Simulation summary

[MS2] NiAs-type manganese antimonide, no spin (remark: doubtful: it includes the strain energy of another functional's geometry): E − E_FM (FM-initialized reference) = 458.2 meV per Mn atom
[GGA-PBE] CrNiSe2 (P-3m1), -0.8% uniaxial strain along [1-100]: magnetization M = 0.56 μB/atom
[GGA-PBE] β-lutetium borate: lowest optical phonon frequency at Γ (imaginary shown as negative) = 102.9 cm-1, average high-frequency dielectric constant = 3.427, directionally averaged long-wavelength refractive index = 1.851, Δn (n_e − n_o) = -0.092
[GGA-PBE] orthorhombic Ga2AlNP2 (Imm2, No. 44), at 10 GPa: lowest optical phonon frequency at Γ (imaginary shown as negative) = 81.98 cm-1
[rev-vdW-DF2] monoclinic W2Mo2Se7Te (Pm, No. 6), +0.75% biaxial strain in the (100) plane: directionally averaged hole effective mass (harmonic mean) = 0.947 m₀, total energy per atom referenced to zero strain = 1.402 meV/atom, average in-plane stress (tensile positive) = 1.480 GPa
[GGA-PBEsol] monoclinic AlBAs2 (Cm, No. 8), +1.5% biaxial strain in the (001) plane: D(E) averaged from about 0.4 eV below to about 0.4 eV above E_F = 0.164 states/eV per atom, total energy per atom referenced to zero strain = 3.011 meV/atom, average in-plane stress (tensile positive) = 1.618 GPa
[GGA-PBE] PbZrO2Se (P4/mmm), at 2.5 GPa (remark: without LO-TO splitting): highest Γ-point phonon frequency = 403 cm-1
[WC] tetragonal FeAu2Ni (P4/mmm, No. 123): formation energy = 0.13 eV per atom
[r²SCAN] trigonal WMo2 (P-3m1, No. 164), +3.6% biaxial strain in the (0001) plane (remark: without LO-TO splitting): highest Γ-point phonon frequency = 211 cm-1
[PET-MAD-S 1.6 (machine-learned potential)] cubic Ag2AuSn (F-43m, No. 216): formation energy = 0.03 eV per atom
[WC] hexagonal Ni3Sb (P63/mmc, No. 194), +1.5% biaxial strain in the (0001) plane: calculated bandgap = 0.00 eV
[MACE-MPA-0 (machine-learned potential)] monoclinic Pt2CoPdGe2Si2 (Pm, No. 6): formation energy = -0.52 eV per atom
[PBE+D3(BJ)] CuBiSCl2 (Cmcm), +2% uniaxial strain along [100], other dimensions held: total energy per atom referenced to zero strain = 1.387 meV/atom, uniaxial stress (+ tensile, − compressive) = 1.302 GPa
[PW91] ordered SnS0.5Se0.5, atomically thin sheet: conduction-band effective mass = 0.19 m₀
[GGA-PBEsol] rhombohedral PbCdSSe (R3m, No. 160): conduction-band effective mass = 0.21 m₀
[GGA-PBE] LaScTa2O8 (P2): conduction-band effective mass = 2.42 m₀